1. delafossite LaCuO$_2$: r²SCAN+rVV10 energy of formation -2.50 eV/atom